According to AM05, ordered Mg0.5Zn0.5Al2O4 (space group #216) (remark: doubtful: it includes the strain energy of another functional's geometry) has an energy of mixing from MgAl2O4 and ZnAl2O4 in the Fd-3m structure of -1.752 meV/atom.